First-principles data

[a learned potential, quasi-harmonic to first order, on a structure that the potential relaxed and DFT didn't] LiNi₂Ga₃ (space group Immm): mean linear thermal expansion at 300 K by a learned potential = 20.8 10⁻⁶/K, mean Grüneisen parameter at 300 K by a learned potential = 2.26, thermal pressure coefficient at 300 K by a learned potential = 6.87 MPa/K, thermal expansion along a at 300 K by a learned potential = 26.6 10⁻⁶/K, thermal expansion along b at 300 K by a learned potential = 26.2 10⁻⁶/K, thermal expansion along c at 300 K by a learned potential = 9.7 10⁻⁶/K
[r2SCAN+rVV10] Tl4ZrS4 (space group P-1): static dielectric constant = 27.2